According to ωB97M-V/SMD//B3LYP-D4 with 12 explicit outer waters and a learned potential's vibrations, the aqueous conversion of [VOF(OH)2(H2O)]⁻ (square pyramidal, doublet) to [VOF(OH)2(H2O)]⁻ (trigonal bipyramidal, doublet) (remark: not checked against measurements; unsure by about 10 kJ/mol) has a ΔG°(25 °C) of 8.0 kJ/mol. According to LC-ωPBE-D3(BJ)/SMD//B3LYP-D4 with no outer waters, the aqueous conversion of [TeO(C2O4)(OH)4]²⁻ (octahedral, singlet, ligand bound by 1 carboxyl O) to [TeO2(C2O4)(OH)2]²⁻ (octahedral, singlet, ligand bound by 2 carboxyl O) (balanced by liquid water; ligand, in any protonation state: oxalate) (remark: not checked against measurements) has a ΔG°(25 °C) of 2.1 kJ/mol.